{"compound": "amorphous HfSiOxNy (Hf:Si = 85:15, O:N = 58:42)", "method": "r2SCAN+rVV10", "remark": "a learned potential made the glass", "minimum thermal conductivity κ_min at room temperature from the Cahill model [W/(m·K)]": 0.92, "κ_min (Cahill-Pohl, high-T limit) [W/(m·K)]": 1.0, "P-wave velocity V_P [km s⁻¹]": 4.87, "transverse sound speed c_T [km s⁻¹]": 2.55}
{"compound": "amorphous Ge0.12Te0.88", "method": "r2SCAN+rVV10", "remark": "a learned potential made the glass; its conductivities tend to be high", "minimum thermal conductivity κ_min at room temperature from the Cahill model [W/(m·K)]": 0.23, "κ_min (Cahill-Pohl, high-T limit) [W/(m·K)]": 0.23, "P-wave velocity V_P [km s⁻¹]": 2.15, "transverse sound speed c_T [km s⁻¹]": 1.15}